Simulation summary

When a surface Ta atom (bonded to 10 Ta, and to 2 Cl of the adsorbate; 0.1 Å above the adsorbate-free surface's top heavy atom; one of 2 alike) beside reacted TaCl5 (split into Cl3Ta (on Ta) and 2 × Cl (on Ta)) on bare Ta(110) (coverage 0.81 per nm²) is calculated with PBEsol ΔSCF on r2SCAN+rVV10 geometries (remark: its lab check passed, but had no case like this; other products may be lower), the core-level Ta 4f7/2 binding energy (from the Fermi level, calibrated to one measured line) is 22.17 eV and the core-level Ta 4f7/2 binding-energy shift (relative to the substrate's own line) is 0.61 eV. When a surface Ta atom (bonded to 5 N, and to Cl of the adsorbate; 0.6 Å below the adsorbate-free surface's top heavy atom) beside intact adsorbed AlMe2Cl on adsorbate-free cubic-phase TaN(100) with structural distortion (adsorbed at an areal density of 0.65/nm²) is calculated with r2SCAN ΔSCF on r2SCAN+rVV10 geometries (remark: its lab check passed, but had no case like this; the thin slab distorts; the surface is metastable, as it has a lower form; the slab is probably too thin, so it may be 0.4 eV off; its calibration, in a metal, may not carry over), the core-level Ta 4f7/2 binding energy (from the Fermi level, calibrated to one measured line) is 23.91 eV.